Computed values

C26H39Cl2N2O4Sc (C2); r²SCAN+rVV10; NN H–C separation: 1.08 Å; NN N–C separation: 1.29 Å; NN C–O separation: 1.34 Å; closest C–C contact distance: 1.39 Å; NN Sc–C separation: 2.27 Å; NN Sc–Cl separation: 2.45 Å
ScPt<sub>2</sub>Ga (I4/mmm, no. 139); DFT-r2SCAN; NN Pt–Ga separation: 2.79 Å; NN Sc–Pt separation: 2.79 Å